Computed values

r2SCAN meta-GGA run on TiSi2 [#180], C40-type structure, tensile axis [0001], uniaxial stress state finished: ρv² of the slowest elastic wave at 10% elongation = 65.0 GPa